Relaxed structures from a DFT study of NO adsorbed on Al/Ru-terminated RuAl(110)

They can include metastable forms and reference structures, such as a clean host or a free molecule. Learned potentials proposed many of the starting structures, and made any amorphous part.

A slab (Al32NORu32), relaxed in rev-vdW-DF2 with the first 32 atoms held:
66
Lattice="10.3674 0 0 -3.4558 9.7744 0 0 0 22.5" pbc="T T F"
Ru 0.864 1.222 6
Al 3.456 1.222 6
Ru 6.048 1.222 6
Al 8.639 1.222 6
Al 0 3.665 6
Ru 2.592 3.665 6
Al 5.184 3.665 6
Ru 7.776 3.665 6
Ru -0.864 6.109 6
Al 1.728 6.109 6
Ru 4.32 6.109 6
Al 6.912 6.109 6
Al -1.728 8.553 6
Ru 0.864 8.553 6
Al 3.456 8.553 6
Ru 6.048 8.553 6
Al 0 0 8.116
Ru 2.592 0 8.116
Al 5.184 0 8.116
Ru 7.776 0 8.116
Ru -0.864 2.444 8.116
Al 1.728 2.444 8.116
Ru 4.32 2.444 8.116
Al 6.912 2.444 8.116
Al -1.728 4.887 8.116
Ru 0.864 4.887 8.116
Al 3.456 4.887 8.116
Ru 6.048 4.887 8.116
Ru -2.592 7.331 8.116
Al 0 7.331 8.116
Ru 2.592 7.331 8.116
Al 5.184 7.331 8.116
Ru 0.878 1.209 10.204
Al 3.47 1.242 10.227
Ru 6.052 1.219 10.232
Al 8.65 1.241 10.212
Al -0.012 3.647 10.212
Al 5.168 3.645 10.228
Ru 2.587 3.668 10.232
Ru 7.761 3.678 10.203
Ru -0.849 6.098 10.206
Al 1.741 6.126 10.212
Ru 4.336 6.1 10.204
Al 6.923 6.127 10.216
Al -1.741 8.536 10.216
Al 3.442 8.536 10.212
Ru 0.847 8.562 10.203
Ru 6.032 8.564 10.205
Al 0.004 0.002 12.337
Ru -0.863 2.443 12.317
Al 1.713 2.442 12.322
Al 6.927 2.447 12.321
Ru 0.846 4.899 12.281
Al 3.453 4.902 12.322
Ru 6.058 4.901 12.28
Al 8.633 4.886 12.338
Ru -2.59 7.33 12.315
Al -0.001 7.338 12.338
Ru 2.593 7.33 12.317
Al 5.184 7.325 12.338
Ru -0.873 9.76 12.279
Al 1.729 9.759 12.321
Ru 4.338 9.761 12.282
Ru 4.319 2.445 12.617
N 4.322 2.445 14.385
O 4.321 2.449 15.555

A slab (Al32NORu32), relaxed in rev-vdW-DF2 with the first 32 atoms held:
66
Lattice="10.3674 0 0 -3.4558 9.7744 0 0 0 22.5" pbc="T T F"
Ru 0.864 1.222 6
Al 3.456 1.222 6
Ru 6.048 1.222 6
Al 8.639 1.222 6
Al 0 3.665 6
Ru 2.592 3.665 6
Al 5.184 3.665 6
Ru 7.776 3.665 6
Ru -0.864 6.109 6
Al 1.728 6.109 6
Ru 4.32 6.109 6
Al 6.912 6.109 6
Al -1.728 8.553 6
Ru 0.864 8.553 6
Al 3.456 8.553 6
Ru 6.048 8.553 6
Al 0 0 8.116
Ru 2.592 0 8.116
Al 5.184 0 8.116
Ru 7.776 0 8.116
Ru -0.864 2.444 8.116
Al 1.728 2.444 8.116
Ru 4.32 2.444 8.116
Al 6.912 2.444 8.116
Al -1.728 4.887 8.116
Ru 0.864 4.887 8.116
Al 3.456 4.887 8.116
Ru 6.048 4.887 8.116
Ru -2.592 7.331 8.116
Al 0 7.331 8.116
Ru 2.592 7.331 8.116
Al 5.184 7.331 8.116
Ru 0.858 1.228 10.219
Al 3.458 1.218 10.195
Ru 6.068 1.225 10.242
Al 8.646 1.222 10.233
Al 0.01 3.676 10.201
Ru 2.59 3.665 10.206
Al 5.178 3.662 10.211
Ru -0.856 6.116 10.195
Al 1.733 6.112 10.227
Ru 4.327 6.105 10.207
Al 6.924 6.111 10.193
Al 3.434 8.532 10.18
Al -1.724 8.553 10.21
Ru 0.86 8.556 10.208
Ru 6.037 8.559 10.218
Ru 7.778 3.642 10.259
Ru 2.639 0.008 12.301
Al 5.205 0.008 12.33
Al 1.672 2.443 12.336
Ru 4.23 2.445 12.292
Al -1.714 4.882 12.297
Ru 0.843 4.881 12.305
Ru 6.006 4.967 12.277
Ru -2.575 7.29 12.295
Al 0.017 7.328 12.342
Ru 2.617 7.365 12.31
Al 5.189 7.366 12.345
Al -3.339 9.696 12.297
Ru 7.81 0 12.386
Ru 9.507 2.328 12.416
Al 6.733 2.542 12.411
Al 3.425 4.905 12.351
N 8.542 1.217 13.693
O 7.801 2.39 13.967

A slab (Al32NORu32), relaxed in rev-vdW-DF2 with the first 32 atoms held:
66
Lattice="10.3674 0 0 -3.4558 9.7744 0 0 0 22.5" pbc="T T F"
Ru 0.864 1.222 6
Al 3.456 1.222 6
Ru 6.048 1.222 6
Al 8.639 1.222 6
Al 0 3.665 6
Ru 2.592 3.665 6
Al 5.184 3.665 6
Ru 7.776 3.665 6
Ru -0.864 6.109 6
Al 1.728 6.109 6
Ru 4.32 6.109 6
Al 6.912 6.109 6
Al -1.728 8.553 6
Ru 0.864 8.553 6
Al 3.456 8.553 6
Ru 6.048 8.553 6
Al 0 0 8.116
Ru 2.592 0 8.116
Al 5.184 0 8.116
Ru 7.776 0 8.116
Ru -0.864 2.444 8.116
Al 1.728 2.444 8.116
Ru 4.32 2.444 8.116
Al 6.912 2.444 8.116
Al -1.728 4.887 8.116
Ru 0.864 4.887 8.116
Al 3.456 4.887 8.116
Ru 6.048 4.887 8.116
Ru -2.592 7.331 8.116
Al 0 7.331 8.116
Ru 2.592 7.331 8.116
Al 5.184 7.331 8.116
Ru 0.868 1.226 10.202
Al 3.461 1.218 10.231
Ru 6.054 1.221 10.211
Al 8.648 1.223 10.197
Al 0.006 3.661 10.211
Ru 2.589 3.66 10.202
Al 5.168 3.653 10.184
Ru 7.772 3.675 10.221
Ru -0.874 6.109 10.221
Al 1.73 6.1 10.197
Ru 4.338 6.116 10.249
Al 6.91 6.111 10.223
Ru 0.866 8.547 10.211
Ru 6.047 8.533 10.249
Al -1.722 8.572 10.184
Al 3.453 8.555 10.203
Ru 7.72 0.073 12.282
Ru -0.836 2.401 12.297
Al 1.759 2.421 12.342
Ru 4.348 2.49 12.303
Al -1.61 4.804 12.319
Ru 0.914 4.874 12.297
Al 3.47 4.899 12.308
Ru 2.505 7.358 12.282
Ru -0.898 9.732 12.303
Al 6.905 9.757 12.308
Al 5.134 0.035 12.364
Al 6.931 2.476 12.363
Ru 6.122 4.885 12.382
Ru -2.565 7.261 12.382
Al -0.024 7.301 12.364
Al 5.018 7.449 12.413
N 6.688 6.268 13.618
O 5.656 6.996 14.132

A slab (Al32NORu32), relaxed in rev-vdW-DF2 with the first 32 atoms held:
66
Lattice="10.3674 0 0 -3.4558 9.7744 0 0 0 22.5" pbc="T T F"
Ru 0.864 1.222 6
Al 3.456 1.222 6
Ru 6.048 1.222 6
Al 8.639 1.222 6
Al 0 3.665 6
Ru 2.592 3.665 6
Al 5.184 3.665 6
Ru 7.776 3.665 6
Ru -0.864 6.109 6
Al 1.728 6.109 6
Ru 4.32 6.109 6
Al 6.912 6.109 6
Al -1.728 8.553 6
Ru 0.864 8.553 6
Al 3.456 8.553 6
Ru 6.048 8.553 6
Al 0 0 8.116
Ru 2.592 0 8.116
Al 5.184 0 8.116
Ru 7.776 0 8.116
Ru -0.864 2.444 8.116
Al 1.728 2.444 8.116
Ru 4.32 2.444 8.116
Al 6.912 2.444 8.116
Al -1.728 4.887 8.116
Ru 0.864 4.887 8.116
Al 3.456 4.887 8.116
Ru 6.048 4.887 8.116
Ru -2.592 7.331 8.116
Al 0 7.331 8.116
Ru 2.592 7.331 8.116
Al 5.184 7.331 8.116
Ru 0.858 1.224 10.215
Al 3.455 1.222 10.212
Ru 6.053 1.22 10.215
Al 0.007 3.676 10.182
Ru 2.593 3.663 10.207
Al 5.174 3.672 10.214
Ru 7.779 3.661 10.215
Ru -0.868 6.11 10.207
Al 1.727 6.109 10.229
Ru 4.322 6.109 10.207
Al 6.911 6.109 10.212
Al -1.719 8.547 10.213
Al 3.448 8.543 10.182
Ru 0.862 8.556 10.207
Ru 6.043 8.558 10.215
Al 8.639 1.222 10.25
Al 5.191 0.028 12.346
Al 1.721 2.416 12.346
Ru 4.283 2.458 12.306
Al 6.815 2.513 12.28
Ru 0.822 4.829 12.295
Al 3.414 4.916 12.348
Ru 6.021 4.918 12.306
Al 8.614 4.873 12.346
Ru -2.567 7.302 12.305
Al 0.04 7.302 12.347
Al 5.207 7.347 12.346
Ru 2.631 7.388 12.295
Al -3.36 9.708 12.28
Ru -0.827 9.76 12.306
Ru 7.799 0.035 12.434
Ru 9.48 2.413 12.434
N 8.64 1.223 13.745
O 8.639 1.224 14.956
